We ran HSE on trigonal W3MoSe6S2 (P3m1) and found that its computed VBM–CBM gap is 0.9 eV. When FeBe4Si (F-43m) is calculated with HSE, the computed VBM–CBM gap is 1.3 eV.